Computed values

rhombohedral HoZnPO (R-3m)
functional: r²SCAN
Bader partial charge averaged over Ho sites: 2.08 e
Bader partial charge averaged over Zn sites: 0.65 e
Bader partial charge averaged over P sites: -1.31 e
Bader partial charge averaged over O sites: -1.42 e

tetragonal Cs4U(SCN)8 (P4/n)
functional: r2SCAN+rVV10 shifted to the HSE06 gap
n_o(589 nm): 1.79
refractive index n in the crystallographic c direction at λ = 589 nm: 1.82

monoclinic TlFe2Br8 (C2/m)
functional: r2SCAN+U+rVV10
hole band mass in a direction inclined at 6° to [001]: 1.5 m₀
effective hole mass along a direction tilted 6° from the normal to the b–c plane: 5.9 m₀
hole effective mass along the b axis: 6.9 m₀

monoclinic NaCaGeO3(OH) (P2_1)
functional: r2SCAN shifted to the HSE06 gap
static index of refraction (electronic only): 1.65
high-frequency dielectric constant ε_∞: 2.72
refractive index at 589 nm: 1.67
Δn(λ → ∞): 0.051
optical birefringence at 589 nm: 0.053
ν_d: 52

rhombohedral LiNpSe2 (R-3m)
functional: r²SCAN
electron effective mass m*: 0.34 m₀

Ti3RuSe6 (R-3)
functional: r2SCAN + spin-orbit coupling
magnetocrystalline anisotropy constant: 0.021 MJ/m³
magnetic anisotropy energy (MAE): 0.0085 meV per magnetic atom

monoclinic TlSbH2F8 (C2/m)
functional: r2SCAN+rVV10
electron effective mass m*: 0.93 m₀

HfZrMoZn (P4mm)
functional: r²SCAN
wavelength of the dip in reflectivity: 540 nm
reflectivity at the dip: 45 %

monoclinic Na2Rh2SnO6 (C2/m)
functional: r²SCAN
E above hull: 12 meV/atom
energy of cohesion: 4.51 eV atom⁻¹
ρ: 5.76 g/cm3
formation energy with SOC: -1.480 eV atom⁻¹

orthorhombic Cs2LiTiSb2 (Ibam), Mössbauer hyperfine parameters of 121Sb
functional: r2SCAN+rVV10
isomer shift at Sb nuclei (InSb standard): 1.16 mm/s
Sb Mössbauer quadrupole coupling constant e²qQ: -4.28 mm/s
V_zz(Sb): 9.77 ×10²¹ V/m²
electric field gradient asymmetry η at the antimony nucleus: 0.52

orthorhombic Zr3AgO (Cmcm)
functional: r²SCAN
V_zz(Ag): 12.1 ×10²¹ V/m²
electric field gradient asymmetry η at the silver nucleus: 0.25
V_zz(O): -0.62 ×10²¹ V/m²
electric field gradient asymmetry η at the oxygen nucleus: 0.44
size of the O NMR quadrupolar coupling C_Q: 0.382 MHz
position of the highest-frequency peak in the oxygen NQR spectrum: 0.111 MHz

monoclinic Sr2IrP (P2_1/m)
functional: r2SCAN+rVV10
imaginary part of the interband dielectric function at 0.5 eV: 22
imaginary part of the interband dielectric function at 0.75 eV: 14
imaginary part of the interband dielectric function at 1 eV: 12
imaginary part of the interband dielectric function at 1.25 eV: 14
imaginary part of the interband dielectric function at 1.5 eV: 11
imaginary part of the interband dielectric function at 2 eV: 9.9

hexagonal Ba2PdCuBi2 (P-6m2)
functional: r2SCAN+rVV10
per-atom electron population of the occupied Bi(6s) states: 1.8
mean energy of the filled bismuth 6s states measured from the Fermi level: -10.45 eV
per-atom electron population of the occupied Bi(6p) states: 4.4
mean energy of the filled bismuth 6p states measured from the Fermi level: -1.92 eV

hexagonal PtInGa (P-62m)
functional: r²SCAN
ΔH_f: -0.50 eV atom⁻¹

HgIn4I2Cl2 (C2/m)
functional: r2SCAN+rVV10
V_zz(I): -13.8 ×10²¹ V/m²
electric field gradient asymmetry η at the iodine nucleus: 0.46
size of the I NMR quadrupolar coupling C_Q: 230 MHz
position of the highest-frequency peak in the iodine NQR spectrum: 66.5 MHz
V_zz(Cl): 3.40 ×10²¹ V/m²
electric field gradient asymmetry η at the chlorine nucleus: 0.19

monoclinic Hg2MnTa2Se6 (C2/m)
functional: r2SCAN+rVV10
size of the Ta NMR quadrupolar coupling C_Q: 916 MHz
position of the highest-frequency peak in the tantalum NQR spectrum: 196 MHz

tetragonal Ti4Nb3In (P4/mmm)
functional: r²SCAN
remark: With all its spins parallel, the crystal lies 22 meV per spin above this order in r2SCAN, which is far less than in the model. So its spins don't follow the model, and none of these values can be relied on
⟨μ_spin(Ti)⟩ including induced moments: 1.13 μB

tetragonal SrEuMnO4 (I4mm)
functional: r2SCAN+U
plasma energy: 2.54 eV
√⟨v_F²⟩: 1.73 ×10⁵ m/s
ρ_0λ product: 43.2 ×10⁻¹⁶ Ω m²
minimum plasma frequency: 0.25 eV
maximum plasma frequency: 3.11 eV
ρ × λ (best axis): 29.1 ×10⁻¹⁶ Ω m²

tetragonal Mg4TaPd15 (P4/mmm)
functional: r²SCAN
real part of the dielectric function at 633 nm: -2.5
imaginary part of the dielectric constant at a wavelength of 633 nm: 25

tetragonal Ca5Au2Zn (I4/mcm)
functional: r²SCAN
per-atom electron population of the occupied Au(5d) states: 9.8
mean energy of the filled gold 5d states measured from the Fermi level: -4.95 eV
per-atom electron population of the occupied Zn(3d) states: 10
mean energy of the filled zinc 3d states measured from the Fermi level: -7.09 eV

orthorhombic Pt5Al (Cmmm)
functional: r²SCAN
L* value: 85
a*: -1
b* coordinate in CIELAB colour space: 2
C* value in CIELAB color space: 2

Au2InGeTe4 (I-4)
functional: r2SCAN+rVV10
Bader partial charge averaged over Au sites: -0.26 e
Bader partial charge averaged over In sites: 0.78 e
Bader partial charge averaged over Ge sites: 0.41 e
Bader partial charge averaged over Te sites: -0.17 e

monoclinic TiPt2Cu2 (C2/m)
functional: r²SCAN
density of states at the Fermi level with spin-orbit coupling: 0.45 per eV per atom
binding energy per atom relative to free atoms (SOC included): 5.10 eV atom⁻¹

rhombohedral Ni2PdSn4 (R-3m)
functional: r²SCAN
Bader partial charge averaged over Ni sites: -0.48 e
Bader partial charge averaged over Pd sites: -0.66 e
Bader partial charge averaged over Sn sites: 0.40 e